Simulation summary

When one antimony atom on an unsupported 1T-phase HfS2 monolayer with one sulfur vacancy on the upper side (adsorption site on approach from below) is calculated with r2SCAN+rVV10 (remark: the spin state depends on the k-mesh), the Hirshfeld moment of Sb is 0.83 μB and the net spin moment is 1 μB.